monoclinic TlHgMnCl5 (C2/c, no. 15) by r²SCAN+U+rVV10 => VBM-referenced center of mass of the occupied Mn 3d partial DOS -2.52 eV, n(Cl 3p) per atom summed over filled states 5.6, VBM-referenced center of mass of the occupied Cl 3p partial DOS -2.07 eV
monoclinic RbGeSbS4 (P2_1/c, no. 14) by r²SCAN+rVV10 => VBM-referenced center of mass of the occupied Sb 5s partial DOS -7.75 eV, n(Sb 5p) per atom summed over filled states 2.3, n(S 3p) per atom summed over filled states 4.7, VBM-referenced center of mass of the occupied S 3p partial DOS -2.14 eV
rhombohedral NaLaTeS (R-3m, no. 166) by r²SCAN+rVV10 => VBM-referenced center of mass of the occupied Te 5p partial DOS -1.01 eV, n(S 3p) per atom summed over filled states 4.7, VBM-referenced center of mass of the occupied S 3p partial DOS -1.93 eV
cubic Cs4PbGe3Br12 (Im-3m, no. 229) by r²SCAN+rVV10 => VBM-referenced center of mass of the occupied Ge 4s partial DOS -7.43 eV, n(Ge 4p) per atom summed over filled states 1.7, n(Br 4p) per atom summed over filled states 5.5, VBM-referenced center of mass of the occupied Br 4p partial DOS -3.26 eV
CsRb2PaCl8 (P2/m) by r²SCAN+rVV10 => VBM-referenced center of mass of the occupied Pa 5f partial DOS -3.20 eV, n(Cl 3p) per atom summed over filled states 5.4, VBM-referenced center of mass of the occupied Cl 3p partial DOS -2.73 eV
orthorhombic Ce2CuSbS5 (Ima2, no. 46) by r2SCAN => VBM-referenced center of mass of the occupied Sb 5s partial DOS -9.43 eV, n(Sb 5p) per atom summed over filled states 2.4, n(S 3p) per atom summed over filled states 4.7, VBM-referenced center of mass of the occupied S 3p partial DOS -3.62 eV
tetragonal Tl5Te2I (I4/mcm, no. 140) by r²SCAN+rVV10 => VBM-referenced center of mass of the occupied Te 5p partial DOS -2.06 eV, n(I 5p) per atom summed over filled states 5.2, VBM-referenced center of mass of the occupied I 5p partial DOS -2.86 eV
rhombohedral Ag3SbTe3 (R-3, no. 148) by r²SCAN+rVV10 => VBM-referenced center of mass of the occupied Te 5s partial DOS -11.37 eV, n(Te 5p) per atom summed over filled states 4.5, VBM-referenced center of mass of the occupied Te 5p partial DOS -2.85 eV